First-principles data

| compound | system | method | remark | 0 K dissociation energy [eV] |
|---|---|---|---|---|
| gas-phase dissociation AcOnBu⁺ (rearranged) → CH3C(O)OCH2⁺ + nPr | parent molecule: butyl acetate | ωB97M-V//ωB97X-D3(BJ) | not checked against measurements | 2.00 |
| gas-phase dissociation Ru(CO)4(NMe3)⁺ → Ru(CO)3(NMe3) + CO⁺ | - | ωB97M-V//ωB97X-D3(BJ) | not checked against measurements | 8.82 |